1. gaseous RuClBr3⁺, doublet, cation of: tribromochlororuthenium: ωB97M-V//ωB97X-D3(BJ) change in electronic energy from doublet to quartet 0.31 eV
2. bare Pt(111) slab, adsorbed product of the step RuCp2 → Ru(C5H5)* + C5H5*, at a coverage of 0.94/nm²: r2SCAN on r2SCAN+rVV10 geometries (remark: the program warned about the relaxation's electronic state; the product may have lower forms) Φ (with adsorbate) 4.02 eV